At the r2SCAN+rVV10 level, amorphous Bi50Pb36Zr14 oxide (remark: a learned potential made the glass; the cells have voids) shows an average Born effective charge of Bi of 3.72 e, an average Born effective charge of O of -2.56 e, an average Born effective charge of Pb of 2.77 e and an average Born effective charge of Zr of 5.00 e.